Calculated properties

Crystal & Symmetry & Case & Method & Remark & Result \\
\hline
SiO₂(101) (α-cristobalite, single SiOH: 4.9 nm⁻²) & - & Cl atom (in Cl2Sb; bonded to Sb; one of 2 alike) of the adsorbed product of the step O-H* + SbCl3 → O-SbCl2* + HCl, coverage 0.61 per nm² & HSE06 ΔSCF on r²SCAN+rVV10 geometries & its lab check passed, but had no case like this; the product may have lower forms; less sure, as electrons probably drifted into a level that the hole pulls down & core-level Cl 2p3/2 binding energy (from the vacuum level of the adsorbate-free surface, calibrated to one measured line) 204.59 eV \\
HF-adsorbed fluorinated m-HfO₂(1̄11) (rearranged, with surface F, 1.5 HF/nm²) & - & removal of one surface atom as HfF4(g), 1.31 nm² cell & r²SCAN+rVV10 & not checked against measurements; a rebuilt layer, which a real surface needn't reach; an upper bound & removal energy (at the easiest site found, with any ligands taken from the surface) 2.76 eV \\
ZrHfO₄ & Pc & Mg–W complex (MgHf–WHf), polar orthorhombic phase, Hf and Zr in alternate (001) planes, charge -2, spin 1, about C1 symmetry, nucleus: Zr with 7 O at 2.03 to 2.26 Å, 3.4 Å from the atom with the most spin & r²SCAN on HSE06 geometries & hardly checked against measurements for such a metal; the isotropic part lacks core polarization; in a test radical the isotropic part was over 25% off the all-electron value & axial ⁹¹Zr hyperfine coupling b (A∥ = a + 2b) 0.32 MHz \\
beta-Ga₂O₃ & - & Ca–Hf complex (CaGa–HfGa), in its lowest form at each charge & DD-r²SCAN & the supercell may bias an open shell's anisotropy; not checked against measurements & lowest principal value of the elastic dipole (positive if it expands the crystal) (charge +1, Fermi level at the valence band top) 22.6 eV; middle principal value of the elastic dipole (positive if it expands the crystal) (charge +1, Fermi level at the valence band top) 27.1 eV; highest principal value of the elastic dipole (positive if it expands the crystal) (charge +1, Fermi level at the valence band top) 30.5 eV \\
β-Si3N4(10-10) with 4.5 NH2 and 4.5 NH per nm² & - & etch step (*N)SiF3 + HF(g) + H2O(g) → *NH + H2O(g) + SiF4(g) (HF breaking the last Si-N back bond, with H2O as the proton's relay; once the site has reacted with 2 HF; the site also has a dative bond to *NH2), 1.32 nm² cell & HSE06-D3(BJ)//r²SCAN+rVV10 with a ωB97M-V cluster correction & not checked against measurements & co-adsorption energy of both molecules before reaction (negative if bound) -1.46 eV; reaction energy (from the separated reactants to the separated products) -0.31 eV; reaction energy (from the separated reactants to the adsorbed products, before desorption) -1.86 eV; desorption energy of both gaseous products 1.55 eV \\
InGaZnO₄ with an amorphous structure & - & In atom (bonded to 5 O; 3.92 Å from the defect) at an O vacancy holding one H (charge -1; as H on metal; the missing O was bonded to 1 In and 2 Ga; nearest metals Ga at 1.7 Å, Ga at 1.8 Å, In at 2.4 Å, Zn at 2.8 Å and Zn at 3.2 Å) & r2SCAN & not checked against measurements; a learned potential made the glass; metals trap two of the electrons, and in HSE06 such forms are almost never as stable as charge +1; without the cell's charged background, about 0.2 eV higher per unit of positive charge; with the core hole its sign may differ & initial-state In 1s binding-energy shift (relative to its element's mean in the defect-free film) -0.14 eV; initial-state In 1s binding-energy shift (relative to the same atom without the defect) -0.21 eV \\
corundum (Al₂O₃) & - & Ca–Zr complex (CaAl–ZrAl), charge +2, spin 1, about C1 symmetry, nucleus: Al with 6 O at 1.79 to 2.16 Å, 2.16 Å from the atom with the most spin & HSE06 & the isotropic part lacks core polarization & isotropic ²⁷Al hyperfine coupling a -12.2 MHz; axial ²⁷Al hyperfine coupling b (A∥ = a + 2b) 0.27 MHz \\
Mg-doped BP (F-43m, 3.12% of B sites substituted, 1.3×10²¹ cm⁻³) & - & periodic array of neutral dopants, at the undoped r2SCAN lattice, no spin-orbit coupling & TASK on r²SCAN geometries & not checked against measurements & shift of the valence band edge on doping (aligned at the host's cores) 0.332 eV; spectral weight kept by the valence band edge 74 %; share of the valence band edge on Mg 1.9 %; shift of the conduction band edge on doping (aligned at the host's cores) 0.108 eV; spectral weight kept by the conduction band edge 93 %; share of the conduction band edge on Mg 0.7 % \\
Si(111) slab with F surface coverage of 19.5 atoms per square nanometre, built from the bare (2×2) surface with adatoms and rest atoms & - & 1.53 nm² cell & r²SCAN+rVV10 & a rebuilt layer, which a real surface needn't reach & mean Bader charge before the modification (lifted surface Si bonded to 3 F of the added atoms) 0.28 e; mean length of the intact back bonds to Si before the modification (lifted surface Si bonded to 3 F of the added atoms) 2.403 Å; mean length of the intact back bonds to Si after the modification (lifted surface Si bonded to 3 F of the added atoms) 2.317 Å \\
Mo & Im3̄m & interstitial O paired with Si substituting for Mo, 108-site supercell, 1.73 Å apart, sharing no host neighbours, O beside 5 Mo & r2SCAN & - & change in the relaxation volume on pairing -2.1 Å³; largest displacement of a host atom 0.18 Å; Bader charge of Si 0.26 e; shortest Si-Mo distance 2.53 Å; displacement of Si off the lattice site 0.45 Å; Bader charge of O -1.50 e \\
zinc-blende SiGe & F-43m & Zn on Si's site, an ordered alloy, charge -1, spin 1/2, about Cs symmetry, nucleus: Zn with 4 Ge at 2.38 to 2.50 Å, part of the defect, 2.5 Å from the atom with the most spin & HSE06 & probably depends on the cell's size & quadrupole coupling eQVzz/h of ⁶⁷Zn 25.2 MHz; field-gradient asymmetry η 0.03; net spin on the atom (in its Voronoi cell) 0.093 electrons; net s spin on the atom (in its PAW sphere) -0.001 electrons; net p spin on the atom (in its PAW sphere) 0.042 electrons; net d spin on the atom (in its PAW sphere) 0.008 electrons \\
Ga dangling bond (back-bonds to two As and one O) near Al₂O₃ on In₀.₅Ga₀.₅As(001) with a cation-terminated surface & - & 0.5 Å into the In0.5Ga0.5As from interface 2, the lower cation-terminated (001) face of In0.5Ga0.5As against Al2O3, total charge 0, reaction: Ga• + H2S → Ga-SH + H & HISS & one path at one site in one model; the dangling bond's spin starts on another atom; the released atom ends up bonded, not free; not checked against measurements & forward barrier 1.01 eV; reverse barrier 0.07 eV; reaction energy (final less initial state) 0.95 eV \\
a-InGaO (In:Ga = 2:1) & - & In atom (bonded to 5 O at 2.07 to 2.23 Å), defect-free, quenched sample 8 & LAK on r²SCAN geometries & such values missed their lab check, which had only other elements; a learned potential made the glass; the sign means little, as η is near 1 & quadrupole coupling C_Q of ¹¹⁵In 144 MHz \\
the gas-phase dissociation Te(OH)(OtBu)⁺ → Te(OtBu) + OH⁺ & - & - & ωB97M-V//ωB97X-D3(BJ) & not checked against measurements & dissociation energy at 0 K 7.99 eV \\
Al₂Au & Fm3̄m & S bound to the Al vacancy, S next to 4 Au and 6 Al & r2SCAN & rough, from a coarse k-mesh & relaxation volume 0.7 Å³ \\
SiC & P63mc & O on C's site at the threading edge (a-type) dislocation, 4H polytype, Burgers vector 1/3⟨11-20⟩, line along [0001], glide plane (1-100), lowest core structure found, one defect per 10.1 Å of line & r2SCAN & this method missed its lab check in Si; may not be converged with the cell's size; a better reconstructed core would probably bind less & binding energy to the dislocation (positive if they attract, Fermi level 0.69 eV above the valence band) 3.69 eV; binding energy to the dislocation (positive if they attract, Fermi level 1.38 eV above the valence band) 4.97 eV \\
TiSi₂ & Fddd & free-standing (111) nanofilm (thickness 3.1 nm), with a the shortest axis and c the longest, 50 atomic layers, both faces Si-terminated and cut 0.28 Å above the next Si layer & r2SCAN & this method missed its lab check on elements' work functions; partly reconstructed from the ideal cut & work function 5.03 eV \\
gas-phase protolysis NbCp(CO)4 + CH3OH → Nb(CH3O)(CO)4 + CpH & - & - & r²SCAN-D4//ωB97X-D3(BJ) & the same calculation in ωB97M-V missed its lab check on transition metals' reaction enthalpies & reaction enthalpy at 298 K 111.6 kJ/mol \\
AlGaSb₂ & P4̄m2 & interstitial Ag atom (Agᵢ), an ordered alloy & r²SCAN+rVV10 with HSE06 band edges & a lower state may be missing; the guest may have taken a host atom's site & lowest stable charge -1 e \\
wurtzite AlN & - & Mg–Zn complex (MgAl–ZnAl), charge +1, spin 3/2, about C1 symmetry, nucleus: Mg with 4 N at 1.98 to 2.25 Å, part of the defect, 2.25 Å from the atom with the most spin & DD-PBE0 on HSE06 geometries & the ground state is unsure & quadrupole coupling eQVzz/h of ²⁵Mg 20.1 MHz; net spin on the atom (in its Voronoi cell) 0.038 electrons \\
cubic BAs & F-43m, No. 216 & copper substituting for boron, ground-state structure at each charge state q & DD-r²SCAN & not checked against measurements & isotropic principal value of the elastic dipole (positive if it expands the crystal) (charge -2, Fermi level at the valence band top) 10.2 eV \\
a-InGaZnO (In:Ga:Zn = 1:3:6) & - & Zn atom (bonded to 4 O at 1.92 to 2.02 Å), defect-free, quenched sample 7 & r²SCAN with semicore states & such values missed their lab check; a learned potential made the glass & quadrupole coupling C_Q of ⁶⁷Zn 9.5 MHz \\
Ir(100) with adsorbed CCF & - & - & rev-vdW-DF2 & - & net Bader charge on the adsorbate -0.50 e; work function change on adsorption (one adsorbate per 1.19 nm²) 0.07 eV; highest harmonic wavenumber of the adsorbate 1235 cm-1 \\
COOH on Ru(101̄5) with 0.6 p-cymene nm⁻² preadsorbed & - & 1.69 nm² cell, cymene: p-cymene & rev-vdW-DF2 & this method missed its lab check on clean surfaces; the search may have missed a lower arrangement of the layer; the clean surface's cell may differ in width & change in adsorption energy from the clean surface (positive if weaker) -0.05 eV \\
polar o-Hf₀.₅Zr₀.₅O₂ co-doped on the cation sublattice with Ba (3.12%) and W (3.12%) & - & stress-free, one quasi-random Hf15Zr15BaWO64 cell & HSE06 & not checked against measurements & computed band gap (counting any defect levels) 3.96 eV \\
reactant-side complex (gas-phase ligand exchange, ZrHCl₃ + AlH₃ → ZrH₂Cl₂ + AlH₂Cl) & - & singlet & PBE0-D3(BJ)//ωB97X-D3(BJ) & not checked against measurements & enthalpy at 298 K relative to the separated reactants -165.0 kJ/mol \\
an extra In atom in hydrogenated amorphous silicon carbonitride (SiCN:H) with 21% H & - & charge +1, mean over cells & r²SCAN+rVV10 on r²SCAN geometries & not checked against measurements; the glass is a bond-switching model; the guest binds to a flaw of the glass in some cells; the glass settles at the lowest site, which raises the barrier; a lower path may be missing & barrier to migrate 10 Å from its lowest site 3.07 eV \\
amorphous In-Ga-Zn oxide (In:Ga:Zn = 10:1:1) & - & In atom (bonded to 6 O at 2.03 to 2.27 Å), defect-free, quenched sample 7 & r²SCAN with semicore states & such values missed their lab check, which had only other elements; a learned potential made the glass & quadrupole coupling C_Q of ¹¹⁵In -103 MHz \\
BN & - & recoiling N atom, hexagonal BN structure, bonded to 3 B, 192-atom cell at 0 K, at r2SCAN+rVV10's lattice, kicked along [0.76 -1 0.24 -0.22], 24° from pointing at a bonded neighbour, on a line that passes 0.6 Å from the B atom 1.3 Å ahead, one trajectory after a recoil of 32.6 eV & r²SCAN molecular dynamics & - & distance of the struck atom from its site (at 26.29 fs) 2.14 Å; distance of the struck atom from its site (at 38.71 fs) 2.55 Å; distance of the struck atom from its site (at 57.81 fs) 2.90 Å; distance of the struck atom from its site (at 88.84 fs) 3.24 Å; distance of the struck atom from its site (at 131.97 fs) 2.86 Å; distance of the struck atom from its site (at 196.59 fs) 2.60 Å \\
a-GaZnO (Ga:Zn = 1:1) & - & O atom (neighbours Ga at 1.83 Å (which has 4 O), Ga at 1.83 Å (4 O), Zn at 2.05 Å (5 O)), defect-free, quenched sample 1, 1 eV broadening, energy scale calibrated to ZnO's measured peak & r²SCAN with half a core hole & not checked against measurements; a learned potential made the glass & peak cross-section of the O K-edge absorption (1st of 3 peaks) 1.26 Mb; peak cross-section of the O K-edge absorption (2nd of 3 peaks) 1.10 Mb; peak cross-section of the O K-edge absorption (3rd of 3 peaks) 0.71 Mb \\
NbAs & I4₁md & free-standing (001) nanofilm (thickness 2.95 nm), 20 atomic layers, unlike faces with the top one Nb-terminated, with 8.3 O atoms/nm² adsorbed in an ordered layer on the top face & PBEsol + non-self-consistent spin-orbit coupling on rescaled r²SCAN geometries & - & density of states at the Fermi level (per atom of the conductor) 0.187 states/(eV atom) \\
GeAsSe & Pnna & interstitial B atom (Bᵢ) & G₀W₀@r²SCAN + r²SCAN+rVV10 relaxation energies & a lower state may be missing; a charge may not be stable; not converged with the cell's size; not checked against measurements & transition level above valence band (0/-1) 1.53 eV; transition level above valence band (-1/-2) 2.23 eV \\